Simulation summary

According to r2SCAN+rVV10 shifted to the HSE06 gap, C12H12N6O4 (space group P-1) has a direct absorption onset at α = 1 μm⁻¹ of 4.06 eV, a calculated absorption onset relative to the band gap of 0.06 eV, a direct absorption onset at α = 10 μm⁻¹ of 4.40 eV, a linear absorption coefficient (direct transitions, 589 nm) of 0.00 per μm and an ideal solar cell efficiency for a 0.5 μm thick absorber with direct absorption only of 0.0 %.
According to r2SCAN+rVV10 shifted to the HSE06 gap, C<sub>11</sub>H<sub>16</sub>N<sub>2</sub>O<sub>5</sub>S (space group #2) has a direct absorption onset at α = 1 μm⁻¹ of 3.12 eV, a calculated absorption onset relative to the band gap of 0.09 eV, a direct absorption onset at α = 10 μm⁻¹ of 3.44 eV, a linear absorption coefficient (direct transitions, 589 nm) of 0.00 per μm and an ideal solar cell efficiency for a 0.5 μm thick absorber with direct absorption only of 3.1 %.
According to r2SCAN shifted to the HSE06 gap, tetragonal BaO<sub>2</sub> (space group #139) has a direct absorption onset at α = 1 μm⁻¹ of 5.26 eV, a calculated absorption onset relative to the band gap of 1.45 eV, a direct absorption onset at α = 10 μm⁻¹ of 5.44 eV, a linear absorption coefficient (direct transitions, 589 nm) of 0.00 per μm and an ideal solar cell efficiency for a 0.5 μm thick absorber with direct absorption only of 0.0 %.
According to r2SCAN+rVV10 shifted to the HSE06 gap, RbNaAgCl3 (space group P21/m) has a direct absorption onset at α = 1 μm⁻¹ of 4.09 eV, a calculated absorption onset relative to the band gap of 0.09 eV, a direct absorption onset at α = 10 μm⁻¹ of 6.41 eV, a linear absorption coefficient (direct transitions, 589 nm) of 0.00 per μm and an ideal solar cell efficiency for a 0.5 μm thick absorber with direct absorption only of 0.0 %.
At the r2SCAN+U shifted to the HSE06 gap level, KCeMnWO6 (space group R3m) shows a direct absorption onset at α = 1 μm⁻¹ of 3.01 eV, a calculated absorption onset relative to the band gap of 0.05 eV, a direct absorption onset at α = 10 μm⁻¹ of 3.46 eV, a linear absorption coefficient (direct transitions, 589 nm) of 0.00 per μm and an ideal solar cell efficiency for a 0.5 μm thick absorber with direct absorption only of 4.5 %.
At the r2SCAN+U shifted to the HSE06 gap level, RbTiF4 (space group Cmcm) shows a direct absorption onset at α = 1 μm⁻¹ of 5.36 eV, a calculated absorption onset relative to the band gap of 1.91 eV, a direct absorption onset at α = 10 μm⁻¹ of 5.39 eV, a linear absorption coefficient (direct transitions, 589 nm) of 0.00 per μm and an ideal solar cell efficiency for a 0.5 μm thick absorber with direct absorption only of 0.0 %.
According to r2SCAN+rVV10 shifted to the HSE06 gap, CaBr<sub>2</sub>·6H<sub>2</sub>O (space group #150) has a direct absorption onset at α = 1 μm⁻¹ of 5.46 eV, a calculated absorption onset relative to the band gap of 0.10 eV, a direct absorption onset at α = 10 μm⁻¹ of 6.56 eV, a linear absorption coefficient (direct transitions, 589 nm) of 0.00 per μm and an ideal solar cell efficiency for a 0.5 μm thick absorber with direct absorption only of 0.0 %.
According to r2SCAN shifted to the HSE06 gap, Li<sub>4</sub>Pt<sub>3</sub>O<sub>8</sub> (space group #166) has a direct absorption onset at α = 1 μm⁻¹ of 3.54 eV, a calculated absorption onset relative to the band gap of 0.38 eV, a direct absorption onset at α = 10 μm⁻¹ of 4.44 eV, a linear absorption coefficient (direct transitions, 589 nm) of 0.00 per μm and an ideal solar cell efficiency for a 0.5 μm thick absorber with direct absorption only of 1.4 %.
According to r2SCAN shifted to the HSE06 gap, LiBSe<sub>2</sub> (space group #122) has a direct absorption onset at α = 1 μm⁻¹ of 4.16 eV, a calculated absorption onset relative to the band gap of 1.33 eV, a direct absorption onset at α = 10 μm⁻¹ of 4.56 eV, a linear absorption coefficient (direct transitions, 589 nm) of 0.00 per μm and an ideal solar cell efficiency for a 0.5 μm thick absorber with direct absorption only of 0.1 %.
At the r2SCAN shifted to the HSE06 gap level, PmGaTeO6 (space group P-31c) (remark: 4f levels left out) shows a direct absorption onset at α = 1 μm⁻¹ of 5.64 eV, a calculated absorption onset relative to the band gap of 0.36 eV, a direct absorption onset at α = 10 μm⁻¹ of 6.04 eV, a linear absorption coefficient (direct transitions, 589 nm) of 0.00 per μm and an ideal solar cell efficiency for a 0.5 μm thick absorber with direct absorption only of 0.0 %.
At the r2SCAN shifted to the HSE06 gap level, Ca5Al6O14 (space group Cmc21) shows a direct absorption onset at α = 1 μm⁻¹ of 6.17 eV, a calculated absorption onset relative to the band gap of 0.18 eV, a direct absorption onset at α = 10 μm⁻¹ of 7.19 eV, a linear absorption coefficient (direct transitions, 589 nm) of 0.00 per μm and an ideal solar cell efficiency for a 0.5 μm thick absorber with direct absorption only of 0.0 %.
According to r2SCAN+U shifted to the HSE06 gap, Co<sub>2</sub>V<sub>2</sub>O<sub>5</sub>(SeO<sub>3</sub>)<sub>2</sub> (space group #11) has a direct absorption onset at α = 1 μm⁻¹ of 3.09 eV, a calculated absorption onset relative to the band gap of 0.27 eV, a direct absorption onset at α = 10 μm⁻¹ of 3.79 eV, a linear absorption coefficient (direct transitions, 589 nm) of 0.00 per μm and an ideal solar cell efficiency for a 0.5 μm thick absorber with direct absorption only of 4.2 %.
According to r2SCAN shifted to the HSE06 gap, LiPbBrF<sub>2</sub> (space group #63) has a direct absorption onset at α = 1 μm⁻¹ of 5.25 eV, a calculated absorption onset relative to the band gap of 0.42 eV, a direct absorption onset at α = 10 μm⁻¹ of 5.44 eV, a linear absorption coefficient (direct transitions, 589 nm) of 0.00 per μm and an ideal solar cell efficiency for a 0.5 μm thick absorber with direct absorption only of 0.0 %.
According to r2SCAN shifted to the HSE06 gap, MgMo<sub>2</sub>O<sub>7</sub> (space group #4) has a direct absorption onset at α = 1 μm⁻¹ of 5.17 eV, a calculated absorption onset relative to the band gap of 0.04 eV, a direct absorption onset at α = 10 μm⁻¹ of 5.21 eV, a linear absorption coefficient (direct transitions, 589 nm) of 0.00 per μm and an ideal solar cell efficiency for a 0.5 μm thick absorber with direct absorption only of 0.0 %.
At the r2SCAN shifted to the HSE06 gap level, K<sub>3</sub>AgMo<sub>2</sub>O<sub>8</sub> (space group #164) shows a direct absorption onset at α = 1 μm⁻¹ of 4.87 eV, a calculated absorption onset relative to the band gap of 0.06 eV, a direct absorption onset at α = 10 μm⁻¹ of 4.92 eV, a linear absorption coefficient (direct transitions, 589 nm) of 0.00 per μm and an ideal solar cell efficiency for a 0.5 μm thick absorber with direct absorption only of 0.0 %.
According to r2SCAN+rVV10 shifted to the HSE06 gap, C<sub>30</sub>H<sub>30</sub>Dy<sub>2</sub>N<sub>2</sub>O<sub>16</sub> (space group #2) (remark: 4f levels left out) has a direct absorption onset at α = 1 μm⁻¹ of 4.43 eV, a calculated absorption onset relative to the band gap of 0.02 eV, a direct absorption onset at α = 10 μm⁻¹ of 4.81 eV, a linear absorption coefficient (direct transitions, 589 nm) of 0.00 per μm and an ideal solar cell efficiency for a 0.5 μm thick absorber with direct absorption only of 0.0 %.
At the r2SCAN+rVV10 shifted to the HSE06 gap level, C<sub>14</sub>H<sub>12</sub>BrClN<sub>2</sub>O<sub>4</sub> (space group #4) shows a direct absorption onset at α = 1 μm⁻¹ of 3.86 eV, a calculated absorption onset relative to the band gap of 0.00 eV, a direct absorption onset at α = 10 μm⁻¹ of 4.71 eV, a linear absorption coefficient (direct transitions, 589 nm) of 0.00 per μm and an ideal solar cell efficiency for a 0.5 μm thick absorber with direct absorption only of 0.1 %.
At the r2SCAN+rVV10 shifted to the HSE06 gap level, Rb<sub>3</sub>ErY<sub>2</sub>S<sub>6</sub> (space group #12) (remark: 4f levels left out) shows a direct absorption onset at α = 1 μm⁻¹ of 3.95 eV, a calculated absorption onset relative to the band gap of 0.70 eV, a direct absorption onset at α = 10 μm⁻¹ of 4.01 eV, a linear absorption coefficient (direct transitions, 589 nm) of 0.00 per μm and an ideal solar cell efficiency for a 0.5 μm thick absorber with direct absorption only of 0.0 %.
At the r2SCAN shifted to the HSE06 gap level, Cs<sub>2</sub>Mg<sub>3</sub>H<sub>8</sub> (space group #12) shows a direct absorption onset at α = 1 μm⁻¹ of 4.53 eV, a calculated absorption onset relative to the band gap of 0.78 eV, a direct absorption onset at α = 10 μm⁻¹ of 4.85 eV, a linear absorption coefficient (direct transitions, 589 nm) of 0.00 per μm and an ideal solar cell efficiency for a 0.5 μm thick absorber with direct absorption only of 0.0 %.
At the r2SCAN+rVV10 shifted to the HSE06 gap level, RbLiZnBr<sub>4</sub> (space group #11) shows a direct absorption onset at α = 1 μm⁻¹ of 4.89 eV, a calculated absorption onset relative to the band gap of 0.13 eV, a direct absorption onset at α = 10 μm⁻¹ of 5.76 eV, a linear absorption coefficient (direct transitions, 589 nm) of 0.00 per μm and an ideal solar cell efficiency for a 0.5 μm thick absorber with direct absorption only of 0.0 %.
According to r2SCAN shifted to the HSE06 gap, Li<sub>3</sub>CrH<sub>6</sub> (space group #167) has a direct absorption onset at α = 1 μm⁻¹ of 4.44 eV, a calculated absorption onset relative to the band gap of 0.48 eV, a direct absorption onset at α = 10 μm⁻¹ of 5.09 eV, a linear absorption coefficient (direct transitions, 589 nm) of 0.00 per μm and an ideal solar cell efficiency for a 0.5 μm thick absorber with direct absorption only of 0.0 %.
At the r2SCAN+U shifted to the HSE06 gap level, CsMnMo<sub>2</sub>O<sub>8</sub> (space group #12) shows a direct absorption onset at α = 1 μm⁻¹ of 4.26 eV, a calculated absorption onset relative to the band gap of 1.10 eV, a direct absorption onset at α = 10 μm⁻¹ of 4.49 eV, a linear absorption coefficient (direct transitions, 589 nm) of 0.00 per μm and an ideal solar cell efficiency for a 0.5 μm thick absorber with direct absorption only of 0.1 %.
According to r2SCAN shifted to the HSE06 gap+SOC, LiPbInCl<sub>6</sub> (space group #163) has a direct absorption onset at α = 1 μm⁻¹ of 3.83 eV, a calculated absorption onset relative to the band gap of 0.03 eV, a direct absorption onset at α = 10 μm⁻¹ of 4.07 eV, a linear absorption coefficient (direct transitions, 589 nm) of 0.00 per μm and an ideal solar cell efficiency for a 0.5 μm thick absorber with direct absorption only of 0.2 %.
According to r2SCAN shifted to the HSE06 gap, MgSn(SO<sub>4</sub>)<sub>3</sub> (space group #161) has a direct absorption onset at α = 1 μm⁻¹ of 5.07 eV, a calculated absorption onset relative to the band gap of 0.47 eV, a direct absorption onset at α = 10 μm⁻¹ of 7.34 eV, a linear absorption coefficient (direct transitions, 589 nm) of 0.00 per μm and an ideal solar cell efficiency for a 0.5 μm thick absorber with direct absorption only of 0.0 %.
At the r2SCAN+rVV10 shifted to the HSE06 gap level, C13H18O6 (space group C2) shows a direct absorption onset at α = 1 μm⁻¹ of 4.67 eV, a calculated absorption onset relative to the band gap of 0.01 eV, a direct absorption onset at α = 10 μm⁻¹ of 5.02 eV, a linear absorption coefficient (direct transitions, 589 nm) of 0.00 per μm and an ideal solar cell efficiency for a 0.5 μm thick absorber with direct absorption only of 0.0 %.
According to r2SCAN shifted to the HSE06 gap, K3Ho2YO6 (space group C2/m) (remark: 4f levels left out) has a direct absorption onset at α = 1 μm⁻¹ of 5.84 eV, a calculated absorption onset relative to the band gap of 0.24 eV, a direct absorption onset at α = 10 μm⁻¹ of 5.96 eV, a linear absorption coefficient (direct transitions, 589 nm) of 0.00 per μm and an ideal solar cell efficiency for a 0.5 μm thick absorber with direct absorption only of 0.0 %.
At the r2SCAN+U shifted to the HSE06 gap level, sarcopside-type Fe<sub>3</sub>(PO<sub>4</sub>)<sub>2</sub> shows a direct absorption onset at α = 1 μm⁻¹ of 3.97 eV, a calculated absorption onset relative to the band gap of 0.04 eV, a direct absorption onset at α = 10 μm⁻¹ of 6.09 eV, a linear absorption coefficient (direct transitions, 589 nm) of 0.00 per μm and an ideal solar cell efficiency for a 0.5 μm thick absorber with direct absorption only of 0.0 %.
At the r2SCAN+rVV10 shifted to the HSE06 gap level, Rb4H2IBr (space group P2/m) shows a direct absorption onset at α = 1 μm⁻¹ of 4.56 eV, a calculated absorption onset relative to the band gap of 0.25 eV, a direct absorption onset at α = 10 μm⁻¹ of 4.81 eV, a linear absorption coefficient (direct transitions, 589 nm) of 0.00 per μm and an ideal solar cell efficiency for a 0.5 μm thick absorber with direct absorption only of 0.0 %.
According to r2SCAN+rVV10 shifted to the HSE06 gap, Ca<sub>2</sub>ICl<sub>3</sub> (space group #12) has a direct absorption onset at α = 1 μm⁻¹ of 5.35 eV, a calculated absorption onset relative to the band gap of 0.06 eV, a direct absorption onset at α = 10 μm⁻¹ of 6.07 eV, a linear absorption coefficient (direct transitions, 589 nm) of 0.00 per μm and an ideal solar cell efficiency for a 0.5 μm thick absorber with direct absorption only of 0.0 %.
According to r2SCAN shifted to the HSE06 gap, quartz-type GaPO<sub>4</sub> has a direct absorption onset at α = 1 μm⁻¹ of 7.60 eV, a calculated absorption onset relative to the band gap of 0.92 eV, a direct absorption onset at α = 10 μm⁻¹ of 8.09 eV, a linear absorption coefficient (direct transitions, 589 nm) of 0.00 per μm and an ideal solar cell efficiency for a 0.5 μm thick absorber with direct absorption only of 0.0 %.
At the r2SCAN+U shifted to the HSE06 gap level, BaSrFe<sub>4</sub>O<sub>8</sub> (space group #44) shows a direct absorption onset at α = 1 μm⁻¹ of 4.61 eV, a calculated absorption onset relative to the band gap of 0.07 eV, a direct absorption onset at α = 10 μm⁻¹ of 4.70 eV, a linear absorption coefficient (direct transitions, 589 nm) of 0.00 per μm and an ideal solar cell efficiency for a 0.5 μm thick absorber with direct absorption only of 0.0 %.
According to r2SCAN+rVV10 shifted to the HSE06 gap, C<sub>20</sub>H<sub>36</sub>Sn<sub>2</sub> (space group #2) has a direct absorption onset at α = 1 μm⁻¹ of 3.49 eV, a calculated absorption onset relative to the band gap of 0.25 eV, a direct absorption onset at α = 10 μm⁻¹ of 3.56 eV, a linear absorption coefficient (direct transitions, 589 nm) of 0.00 per μm and an ideal solar cell efficiency for a 0.5 μm thick absorber with direct absorption only of 1.2 %.